First-principles data

## CrMn2C (P21/m)
r2SCAN meta-GGA results
Cr 3d PDOS at E_F (states/eV/Cr atom): 0.34
Mn 3d PDOS at E_F (states/eV/Mn atom): 0.36
C 2p PDOS at E_F (states/eV/C atom): 0.066

## Sc4Ru2PtIn (R-3m)
r2SCAN meta-GGA results
V_zz(Ru): -1.59 ×10²¹ V/m²
asymmetry parameter of the electric field gradient at Ru: 0.00
magnitude of the Ru quadrupole coupling constant: 17.6 MHz
highest-frequency Ru NQR line: 5.29 MHz
V_zz(In): -1.49 ×10²¹ V/m²
asymmetry parameter of the electric field gradient at In: 0.00

## NiPd5Pt6 (Immm, no. 71)
r2SCAN meta-GGA results
g(E_F): 1.27 per eV per atom

## NaYTiO4 (Pbcm)
r2SCAN meta-GGA results
average net Bader charge per Na atom: 0.89 e
average net Bader charge per Y atom: 2.22 e
average net Bader charge per Ti atom: 2.28 e
average net Bader charge per O atom: -1.35 e

## MnPt5Ag2 (I4/mmm, no. 139)
r2SCAN meta-GGA results
optical reflectivity R at 450 nm: 63 %
optical reflectivity R at 550 nm: 62 %
optical reflectivity R at 633 nm: 66 %
optical reflectivity R at 650 nm: 67 %

## NaCrP2Se6 (C2, no. 5)
r2SCAN+rVV10 results
electron effective mass along b: 1.2 m_e
electron effective mass along a direction 5° from the reciprocal axis c*: 1.9 m_e
effective electron mass at 5° to the a direction: 3.7 m_e

## Rh2Sn (Pnma)
r2SCAN meta-GGA results
ΔE_f: -0.4 eV atom⁻¹

## ordered BI2Br (Pm, no. 6)
r2SCAN+rVV10 results
E_above_hull: 8 meV/atom
atomization energy per atom: 2.90 eV atom⁻¹
volumetric mass density: 3.97 g/cm³
heat of formation with spin-orbit effects included: -0.212 eV atom⁻¹

## Am(BF4)2 (C2/m)
r2SCAN meta-GGA results
magnetization: 0.63 T

## SrMn7N10 (Pc)
r2SCAN meta-GGA results
ΔE_f: -0.3 eV atom⁻¹

## CsK2Cu3P2 (R-3m, no. 166)
r2SCAN+rVV10 results
energy offset between the first and second valence bands: 0.00 eV

## Ca4Pd2Au3 (P-3m1, no. 164)
r2SCAN meta-GGA results
V_zz(Pd): -7.21 ×10²¹ V/m²
asymmetry parameter of the electric field gradient at Pd: 0.00
magnitude of the Pd quadrupole coupling constant: 115 MHz
highest-frequency Pd NQR line: 34.5 MHz

## V2PdC (P6_3/mmc, no. 194)
r2SCAN meta-GGA results
optical reflectivity R at 450 nm: 58 %
optical reflectivity R at 550 nm: 63 %
optical reflectivity R at 633 nm: 65 %
optical reflectivity R at 650 nm: 66 %

## ScPt5Ge (P4/mmm, no. 123)
r2SCAN meta-GGA results
remark: metallic, and in good metals electrons carry most of the heat
Pugh's ratio B/G: 2.45
longitudinal sound velocity: 4.49 km/s
transverse wave speed c_T: 2.31 km/s
mean sound velocity v_m: 2.59 km/s
T_Debye: 305 K
minimum phonon thermal conductivity: 0.79 W/mK

## Cs2Rb3Br5 (C2/m)
r2SCAN+rVV10 results
energy offset between the first and second valence bands: 0.00 eV

## Ir2MoSi (P4/mmm, no. 123)
r2SCAN meta-GGA results
reflection dip wavelength λ_dip: 690 nm
reflectance at the dip: 51 %